Within r²SCAN+rVV10 shifted to the HSE06 gap, triclinic C$_{9}$H$_{7}$ClF$_{3}$NO$_{4}$S (P-1, no. 2) is found to have a refractive index at 589 nm (at 51° from a) of 1.51, a refractive index at 589 nm (at 40° from b) of 1.82 and a refractive index at 589 nm (at 36° from c) of 1.91. Within r²SCAN, Na2PbMgF6 (R3) is found to have an electron density of states mass of 0.94 m_e, an effective density of conduction states at 300 K of 2.3e+19 per cm³, a distance to the next conduction band of 1.79 eV, a hole mass of 7.1 m_e, a hole density of states mass of 16 m_e and an effective density of valence states at 300 K of 1.7e+21 per cm³.